Computed values

Q: What does hybrid DFT (HSE06) give for a neutral La interstitial in LaMn4Al8 (space group I4/mmm) (26-atom cell) (remark: not the ground state)?
A: The near-Fermi-level density of states (DOS, window half-width ≈ 0.4 eV) is 0.367 states/eV per atom, the degree of spin polarisation around E_F is -25.24 %, the total spin magnetic moment of the cell is 24.91 μB and the largest local spin magnetic moment μ_spin is 3.587 μB.

Q: What does LDA (VWN) give for Pd4Pt2Ge3 (space group Amm2)?
A: The near-Fermi-level density of states (DOS, window half-width ≈ 0.4 eV) is 0.244 states/eV per atom.

Task: estimate the hybrid DFT (HSE06) result for a neutral Zr-on-Ti antisite in Zr2TiAu (space group P4/mmm) (32-atom cell).
Answer: near-Fermi-level density of states (DOS, window half-width ≈ 0.4 eV) 0.659 states/eV per atom

Q: What does hybrid DFT (HSE06) give for an Al-on-Zn substitution in Li2ZnSi (space group P-3m1) (site fraction 1/18)?
A: The near-Fermi-level density of states (DOS, window half-width ≈ 0.4 eV) is 0.059 states/eV per atom.

Task: estimate the TM result for Ta4CdRh11 (space group Ama2) (well-separated dopants).
Answer: near-Fermi-level density of states (DOS, window half-width ≈ 0.4 eV) 0.568 states/eV per atom

Q: What does PBEsol+SOC give for Nb2Mn3Ge (space group P63/mmc)?
A: The near-Fermi-level density of states (DOS, window half-width ≈ 0.4 eV) is 1.081 states/eV per atom, the largest local spin magnetic moment μ_spin is 1.215 μB and the largest absolute orbital contribution to an atom's magnetic moment is 0.001 μB.

Task: estimate the hybrid DFT (HSE06) result for Zr substituting for Nb (next to 2 Al and 12 Nb) in Nb8Al (space group Fmmm) (12.5% Zr).
Answer: near-Fermi-level density of states (DOS, window half-width ≈ 0.4 eV) 0.830 states/eV per atom

Q: What does DFT (r2SCAN) give for B2 TiRu?
A: The near-Fermi-level density of states (DOS, window half-width ≈ 0.4 eV) is 0.250 states/eV per atom.